r2SCAN run on InGaZnO4 with an amorphous structure, O atom (bonded to 3 In; 2.87 Å from the defect) at an O vacancy holding two H (charge 0; as two H on metals; the missing O was bonded to 2 In and 1 Ga; nearest metals In at 2.0 Å, Ga at 2.0 Å, In at 2.9 Å, Ga at 3.6 Å and Ga at 3.9 Å) (remark: such values missed their lab check; a learned potential made the glass; includes a lasting rearrangement of the glass; the sign means little, as η is near 1) finished: electric quadrupole coupling constant C_Q of the O-17 nucleus = -4.71 MHz, asymmetry ηQ of the quadrupole coupling tensor = 0.92
PW6B95-D3(BJ)//ωB97X-D3(BJ) run on the gas-phase oxidative addition RhCl(PF3)2 + SiH2Cl2 → Rh(SiH2Cl)Cl2(PF3)2 (remark: the same calculation in ωB97M-V missed its lab check on transition metals' reaction enthalpies; a species has a lower, rearranged form) finished: enthalpy change from reactants to products at 298 K = -48.8 kJ mol⁻¹
optB88-vdW//rev-vdW-DF2 run on dissociation of adsorbed SiBrCl into SiBr* and Cl* on Si-terminated t-WSi2(112) (tetragonal) (remark: the same calculation in rev-vdW-DF2 missed its lab check) finished: energy barrier for the surface reaction from the adsorbed initial state = 0.32 eV
r2SCAN+rVV10 run on 4-atom Mo cluster on the Ir(111) surface (remark: this method missed its lab check; reactions weren't searched for, so a lower one may exist) finished: relative energy of the surface-bond-cleaving geometry versus the lowest-lying intact geometry = -0.19 eV
r2SCAN+rVV10 run on clean (0001) surface of ruthenium, surface Ru atom (bonded to 9 Ru, and to Cl of the adsorbate; level with the adsorbate-free surface's top heavy atom; one of 3 alike) beside reacted HCl (split into Cl (on Ru) and H (on Ru)), at a coverage of 0.99/nm² (remark: other products may be lower) finished: lower end of the Ru–Ru bond-length range = 2.58 angstrom, maximum bond distance r_max(Ru–Ru) = 2.73 angstrom, Ru–Cl bond length to the adsorbate = 2.46 angstrom
B2GP-PLYP-D3(BJ)//ωB97X-D3(BJ) run on gas-phase dissociative ionization e⁻ + Se(vinyl)Cl → Se(vinyl) + Cl⁺ + 2 e⁻ (remark: not checked against measurements) finished: thermochemical threshold at 0 K = 15.37 eV
r2SCAN run on PdBi intermetallic [P2_1/c], after r2SCAN structural relaxation, unit cell with a < c < b finished: average Fermi velocity = 7.09 ×10⁵ m/s
r2SCAN run on chlorine at the Σ9 (221)[1-10] symmetric tilt grain boundary in bcc molybdenum, solute coverage of one atom per 0.89 nm² (remark: only its sign was checked against measurements) finished: Rice-Wang embrittlement energy per solute atom, signed negative for embrittlers and positive for cohesion enhancers, solute not redistributed after cleavage = -3.98 eV, change in the Griffith work of interfacial separation due to the solute (solute left at the site where cleavage finds it) = -0.71 J/m2
HSE06 run on interstitial O2 molecule in amorphous In-Ga-Zn oxide (In:Ga:Zn = 2:1:3), εF at the CBM, chemical potential taken from O2 gas (remark: a learned potential made the glass; not checked against measurements, and a related check on crystals missed; without dispersion) finished: standard deviation of the formation energy across sites adjacent to voids in charge state 0 = 0.58 eV, standard deviation of the formation energy across sites adjacent to voids in charge state -1 = 0.40 eV, standard deviation of the formation energy across sites adjacent to voids in charge state -2 = 0.31 eV
scalar-relativistic CCSD(T) run on an isolated pair of neutral Ne and Ni atoms, lowest electronic state found, relative to the separate atoms (remark: not checked against measurements) finished: E_int at R = 0.45 Å = 745.0 eV, E_int at R = 0.5 Å = 536.4 eV, E_int at R = 0.6 Å = 298.2 eV, E_int at R = 0.7 Å = 178.0 eV, E_int at R = 0.8 Å = 110.1 eV, E_int at R = 0.9 Å = 67.83 eV
PBE0-D3(BJ) run on gaseous [Au(triaz)]2, triaz: 1,3-diisopropyltriazenido finished: Au-N bond distance, center to ligand = 2.042 angstrom, intrinsic atomic orbital (IAO) charge of the central Au atom = 0.36 e, net Bader charge on the Au center = 0.34 e, M–M distance, where M is the central atom = 2.679 angstrom
LAK on r2SCAN geometries run on amorphous indium gallium zinc oxide with an atomic ratio of In:Ga:Zn = 4:2:3, O atom (bonded to 2 In and 2 Zn at 1.98 to 2.23 Å), melt-quench model no. 5, without defects (remark: such values missed their lab check; a learned potential made the glass; the sign means little, as η is near 1) finished: electric quadrupole coupling constant C_Q of the O-17 nucleus = -2.00 MHz
r2SCAN on r2SCAN+rVV10 geometries run on amorphous Hf2Si2O5N2, reaction Si-O + H2O → Si-OH + H-O of one molecule with one Si-O bond, at one 1.59 Å bond picked as typical, with the attacked Si bonded to 3 O and 1 N, and the leaving O to 2 Si at an angle of 171° to the bond (remark: the same calculation in r2SCAN+rVV10 missed its lab check on reaction energies; a learned potential made the glass; other bonds change too; the search is unsure in glasses with a metal; the attacked bond doesn't fully break) finished: energy of the product minus that of the free molecule plus the empty glass = 1.00 eV
ωB97M-V//r2SCAN+rVV10 run on SO2 on the Si(100)-(2×1):Cl surface, one Cl on every dimer atom, coverage 0.85 per nm², reacted: 1 of its O on 1 Si, its S on 1 Si, inserted into a surface bond, and in the surface 1 Si-Si bond opened (remark: not checked against measurements; other products may be lower) finished: reactive chemisorption energy, gas-phase reference (negative = exothermic) = -0.44 eV
r2SCAN+rVV10 run on hydrogenated amorphous silicon nitride (a-SiN:H, 20 at.% H, Si44N62H26 supercell), reaction Si-N + H2O → Si-OH + H-N of one molecule with one Si-N bond, at one 1.79 Å bond picked for a low transition state and for a low product, with the attacked Si bonded to 1 H and 3 N, and the leaving N to 1 H and 2 Si at angles of 109° and 136° to the bond (remark: not checked against measurements; the glass is a bond-switching model; includes a lasting rearrangement of the glass) finished: relative energy ΔE of the reactant complex (free gas + empty glass = 0) = -0.73 eV
PBE0-D3(BJ)/SMD//B3LYP-D4 run on the aqueous cleavage of the Ge-S bond of Ge(OH)3-SGeH3 (a cluster model of sulfur-passivated germanium) by HCl, 3 further explicit waters, etchant at 1 mol/L, its parts already together, associative path (remark: this method missed its lab check; the change with temperature is unreliable) finished: log10 of the pseudo-first-order Eyring rate constant per bond in s⁻¹ at 80 °C and 1 mol/L preassociated etchant = 0.7